Simulation summary

* (001)-oriented monoclinic Ni3Sn2Bi2 surface (space group C2/m), 5.2 Å thick film: LDA surface energy 0.77 J/m2
* (10-10)-oriented rhombohedral ordered Sc0.5Al0.5N surface (space group R-3m), 5.2 Å thick film: LDA surface energy 3.16 J/m2
* HfTa2C3 (space group I4/mmm), (001) surface, 13.5 Å film: MACE-MPA-0 (machine-learned potential) surface energy 2.10 J/m2
* (11-20)-oriented rhombohedral AgHF2 surface (space group R-3m), 7.4 Å thick film: PET-MAD-S 1.6 (machine-learned potential) surface energy 0.25 J/m2